First-principles data

At the r2SCAN+D3(BJ) level, TiReS3Se (space group P3m1) (remark: without LO-TO splitting) shows a highest zone-center phonon of 416 cm-1.
At the rev-vdW-DF2 level, PtN<sub>2</sub>O<sub>2</sub> (space group R-3m, #166) (remark: without LO-TO splitting) shows a highest zone-center phonon of 2430 cm-1.
According to HSE12, CsCl-type RhAl (remark: without LO-TO splitting) has a highest zone-center phonon of 286 cm-1.
At the WC level, ZrTe (space group P-6m2, #187) (remark: without LO-TO splitting) shows a highest zone-center phonon of 203 cm-1.